{"formula": "Ni-terminated δ-Ni2Si(100) (axes b < a < c) with adsorbed cyclo[C(CH2CH3)(SiI3)CHCHCHCH]", "xc": "rev-vdW-DF2", "shortest bond from adsorbate C to surface Ni [Å]": 2.08, "longest C-C bond length within the adsorbate [Å]": 1.53, "C-Si bond length within the adsorbate [Å]": 1.99, "longest Si-I bond length within the adsorbate [Å]": 2.48}
{"formula": "monolayer Ga2S3 in the α-In2Se3 structure", "case": "at +1% biaxial strain, uniform polarization reversal at fixed lattice, starting with the fourfold metal below and sixfold above, s is the path length over all atoms", "xc": "r²SCAN+rVV10", "remark": "not checked against measurements", "height of the middle anion above the metals' mean at s = 0.31 Å [Å]": 0.32, "height of the middle anion above the metals' mean at s = 0.6 Å [Å]": 0.29, "height of the middle anion above the metals' mean at s = 0.91 Å [Å]": 0.24, "height of the middle anion above the metals' mean at s = 1.2 Å [Å]": 0.19, "height of the middle anion above the metals' mean at s = 1.52 Å [Å]": 0.12, "height of the middle anion above the metals' mean at s = 1.81 Å [Å]": 0.06}
{"formula": "intermediate 1 in the scission of the Ta-O bond of Ta2O5 (cluster model TaO(OH)2-OTaO(OH)2) by the H2PO4⁻ anion in an aqueous medium", "case": "3 further explicit waters, etchant at 1 mol/L, a path on which the metal first binds the new group; at this point: with the bond whole and a new group other than water on the metal", "xc": "B3LYP-D4/C-PCM", "Ta-O distance (bond to the leaving group) [Å]": 1.981}
{"formula": "melt-quenched amorphous InGaZnO4 (quench rate 270 K/ps)", "case": "O atom (of a hydroxyl; neighbours Zn at 2.04 Å (which has 5 O), In at 2.22 Å (6 O); H at 0.972 Å; 0.97 Å from the defect) at interstitial H (charge +1; as a hydroxyl; nearest metals Zn at 2.5 Å, Ga at 2.6 Å, In at 2.6 Å, Zn at 2.9 Å and In at 3.1 Å)", "xc": "r²SCAN", "remark": "such values missed their lab check; a learned potential made the glass; the sign means little, as η is near 1", "quadrupole coupling C_Q of ¹⁷O [MHz]": -6.02, "field-gradient asymmetry η": 0.90}
{"formula": "hydroxylated monoclinic HfO2(-111), with 2.3 terminal OH and 2.3 bridging OH per nm²", "case": "surface O atom (bonded to 3 Hf, and to Hf of the adsorbate; 1.1 Å below the adsorbate-free surface's top heavy atom) beside the adsorbed product of the step O-Hf(C5H5)(NMe2)2* + O3 → O-Hf(C5H5)(NMe2)(NMeCH2-OOOH)* (earlier: HfCp(NMe2)3 binds at O-H and loses NMe2 as HNMe2), coverage 0.76 per nm²", "xc": "PBEsol ΔSCF on r²SCAN+rVV10 geometries", "remark": "its lab check passed, but had no case like this; the product may have lower forms", "core-level O 1s binding energy (from the vacuum level of the adsorbate-free surface, calibrated to one measured line) [eV]": 535.29, "core-level O 1s binding-energy shift (relative to the substrate's own line) [eV]": -0.06}
{"formula": "amorphous SiO2 surface with OH at an areal density of 4.1 nm⁻²", "case": "Cl atom (in Cl2Ta; bonded to Ta) of the adsorbed product of the step O-H* + (O)2TaCl3* → (O)3TaCl2* + HCl (earlier: TaCl5 binds at O-H and loses Cl as HCl, then the grafted group loses Cl as HCl to another O-H), coverage 0.69 per nm²", "xc": "HSE06 ΔSCF on r²SCAN+rVV10 geometries", "remark": "its lab check passed, but had no case like this; one small patch, and a learned potential made the glass; the surface is metastable, as it has a lower form; the product may have lower forms", "core-level Cl 2p3/2 binding energy (from the vacuum level of the adsorbate-free surface, calibrated to one measured line) [eV]": 205.83}
{"formula": "TiN(111)/orthorhombic Hf0.5Zr0.5O2/TiN(111) stack with 5.6 additional O atoms per nm²", "case": "O atom (bonded to 3 Ti at 2.17 to 2.27 Å and 2 Zr at 2.18 to 2.43 Å; 3.3 Å from the defect's centre; 1.4 Å outside the electrode's outer plane that the polarization points away from) at Cl on O's site (1.6 Å into the orthorhombic Hf0.5Zr0.5O2 from the electrode's outer plane that the polarization points away from) in a stack", "xc": "r²SCAN ΔSCF", "remark": "atoms' shifts narrowly missed their lab check; one small model of the interface; the oxide has a head-to-head domain wall; the shift's zero is unsure by a few tenths of an eV", "core-level O 1s binding-energy shift (relative to the mean line 3 to 5.5 Å from the metal in the orthorhombic Hf0.5Zr0.5O2 without the defect) [eV]": -0.17}
{"formula": "gas-phase EI fragmentation pathway BF2I + e⁻ → BF2 + I⁺ + 2e⁻", "xc": "CCSD(T)//ωB97X-D3(BJ)", "remark": "not checked against measurements", "thermochemical threshold energy at 0 K [eV]": 13.73}
{"formula": "loss of one H atom from adsorbed HCO to the surface, forming CO* and H*, on Si-terminated WSi2(112) in the tetragonal phase", "xc": "rev-vdW-DF2", "remark": "this method missed its lab check", "activation barrier from the adsorbed reactant [eV]": 1.20}
{"formula": "SiO2/Si(001) stack (structure 2)", "case": "O atom (bonded to 2 Si at 1.62 Å with an angle of 124°; 3.3 Å from the defect's centre; 5.0 Å into the amorphous SiO2 from the interface) at an O vacancy (charge 0; 5.2 Å into the amorphous SiO2 from the interface) in a stack", "xc": "HSE06", "remark": "one small model of the interface", "intrinsic-atomic-orbital (IAO) charge of O (ground state) [e]": -0.92}
{"formula": "the reaction SiOH* → OH* + Si* on Ru(0001)", "xc": "harmonic transition-state theory on optB88-vdW//rev-vdW-DF2", "remark": "the same calculation in rev-vdW-DF2 missed its lab check on barriers", "log10 of the forward rate constant in s⁻¹ (200 °C)": -2.6, "log10 of the forward rate constant in s⁻¹ (300 °C)": -0.1, "log10 of the forward rate constant in s⁻¹ (400 °C)": 1.7, "log10 of the backward rate constant in s⁻¹ (300 °C, per site at unit coverages)": 8.0}
{"formula": "hydroxylated monoclinic ZrO2 (-111) facet with 4.5 μ-OH groups per nm²", "case": "O atom (in C5H6OZr; bonded to H and Zr, and to Zr of the surface) of the adsorbed product of the step (O)2Zr(C5H5)(NMe2)* + H2O → (O)2Zr(C5H5)(OH)* + HNMe2 (earlier: ZrCp(NMe2)3 binds at O-H and loses NMe2 as HNMe2, then the grafted group loses NMe2 as HNMe2 to another O-H), coverage 0.75 per nm²", "xc": "PBEsol ΔSCF on r²SCAN+rVV10 geometries", "remark": "not checked against measurements; the product may have lower forms", "core-level O 1s binding-energy shift (relative to O bonded to 2 H in gaseous H2O) [eV]": -4.03}
{"formula": "gaseous GeI", "xc": "PBE0-D3(BJ)", "remark": "spin-orbit coupling is treated only roughly", "dipole moment [D]": 1.37, "HOMO energy [eV]": -5.20, "theoretical HOMO-LUMO gap [eV]": 1.95, "zero-point energy [kJ/mol]": 1.5, "standard entropy at 298 K [J/(mol K)]": 265, "harmonic wavenumber of the strongest infrared band [cm-1]": 243}
{"formula": "gas-phase reaction SbH2(OH) → SbH + H2O", "xc": "transition-state theory on PBE0-D3(BJ)", "remark": "not checked against measurements; the products need a change of spin", "log10 of the high-pressure rate constant in s⁻¹ (200 °C)": -8.4, "log10 of the high-pressure rate constant in s⁻¹ (300 °C)": -4.6, "log10 of the high-pressure rate constant in s⁻¹ (400 °C)": -1.9}
{"formula": "non-crystalline In–Ga–Zn oxide with [In]:[Ga]:[Zn] = 3:2:1", "case": "O atom (bonded to 3 In and 1 Ga; 3.30 Å from the defect) at an O vacancy (charge 0; the missing O was bonded to 2 In and 2 Ga; nearest metals In at 1.9 Å, Ga at 2.2 Å, In at 2.3 Å, Ga at 2.4 Å and In at 2.9 Å)", "xc": "HSE06 on r²SCAN geometries", "remark": "such values missed their lab check; a learned potential made the glass", "quadrupole coupling C_Q of ¹⁷O [MHz]": 2.14}
{"formula": "CuAu-type In0.5Ga0.5As", "case": "pair made of C at the As position and C at the As position, In and Ga in alternate (001) planes (the real alloy is mostly random), charge +2, atom: In with 2 C at 2.64 to 3.11 Å, 2 As at 2.70 to 2.80 Å and 1 In at 3.07 Å, 2.0 Å from the defect", "xc": "r²SCAN", "remark": "leaves out electrons in basins with no nucleus", "Bader charge of In (ground state) [e]": 0.54, "change in the Bader charge of In (from the perfect crystal) [e]": -0.17}